Simulation summary

When a Ga atom (bonded to 4 O; 3.50 Å from the defect) at an O vacancy holding two H (charge 0; as two H on metals; the missing O was bonded to 1 In and 2 Ga; nearest metals Ga at 1.6 Å, In at 2.2 Å, Ga at 2.5 Å, Zn at 2.9 Å and Ga at 3.6 Å) in low-density amorphous InGaZnO₄ (5.53 g/cm³) is calculated with DFT-r2SCAN (remark: such values missed their lab check; a learned potential made the glass), the quadrupole coupling C_Q of ⁷¹Ga is 12.4 MHz and the field-gradient asymmetry η is 0.70.